Simulation summary

Q: What does MACE-MPA-0 (machine-learned potential) give for B1 In1 Sb2 (space group No. 160)?
A: The shear modulus (Hill average) is 14.37 GPa, the Young's modulus (Hill average) is 38.39 GPa, the elastic constant C11 is 51.40 GPa, the elastic constant C12 is 18.83 GPa, the elastic constant C13 is 56.77 GPa and the elastic constant C33 is 119.8 GPa.

Task: estimate the SevenNet-l3i5+D3(BJ) (machine-learned potential) result for Al1 Cu2 La1 O4 (space group No. 12).
Answer: shear modulus (Hill average) 40.50 GPa, Young's modulus (Hill average) 109.0 GPa, Poisson's ratio (Hill average) 0.346, longitudinal speed of sound in a polycrystal 5.622 km/s, transverse speed of sound in a polycrystal 2.726 km/s and elastic Debye temperature 382.1 K

Q: What does PET-OMAD-S+D3(BJ) (machine-learned potential) give for Ge3Hf3N8 (space group R-3m)?
A: The shear modulus (Hill average) is 125.5 GPa, the Young's modulus (Hill average) is 316.8 GPa, the elastic constant C11 is 406.2 GPa, the elastic constant C12 is 131.6 GPa, the elastic constant C13 is 120.4 GPa and the elastic constant C33 is 446.5 GPa.

Task: estimate the CHGNet 0.3.0 (machine-learned potential) result for Al2 Fe1 La3 O9 (space group No. 123).
Answer: shear modulus (Hill average) 87.19 GPa, Young's modulus (Hill average) 224.9 GPa, elastic constant C11 288.4 GPa, elastic constant C12 130.8 GPa, elastic constant C13 121.8 GPa and elastic constant C33 277.6 GPa

Task: estimate the MACE-MPA-0 (machine-learned potential) result for Ag3 In4 (space group No. 139).
Answer: shear modulus (Hill average) 5.77 GPa, Young's modulus (Hill average) 16.53 GPa, elastic constant C11 44.02 GPa, elastic constant C12 39.36 GPa, elastic constant C13 40.31 GPa and elastic constant C33 46.65 GPa

Task: estimate the EAM (force field) result for Ag1 Ta4 (space group No. 139).
Answer: shear modulus (Hill average) 59.35 GPa, Young's modulus (Hill average) 160.0 GPa, elastic constant C11 228.0 GPa, elastic constant C12 150.6 GPa, elastic constant C13 151.8 GPa and elastic constant C33 216.5 GPa

Q: What does SevenNet-0 (machine-learned potential) give for NbAs (space group I41md) (on the lattice of NbP)?
A: The shear modulus (Hill average) is 51.93 GPa, the Young's modulus (Hill average) is 144.5 GPa, the elastic constant C11 is 344.6 GPa, the elastic constant C12 is 228.7 GPa, the elastic constant C13 is 186.5 GPa and the elastic constant C33 is 215.8 GPa.

Task: estimate the MACE-MPA-0 (machine-learned potential) result for Na1 P1 (space group No. 123).
Answer: shear modulus (Hill average) 21.89 GPa, Young's modulus (Hill average) 55.92 GPa, elastic constant C11 73.00 GPa, elastic constant C12 19.93 GPa, elastic constant C13 22.53 GPa and elastic constant C33 106.8 GPa